## Mg1 N1 Sc2 (space group P6_3/mmc)
HSE06 hybrid DFT results
remark: doubtful: it includes the strain energy of another functional's geometry
formation energy: -1.04 eV atom⁻¹

## Ca2 In1 Ir1 O6 (space group C2/m)
DFT (PBEsol) results
formation energy: -1.93 eV atom⁻¹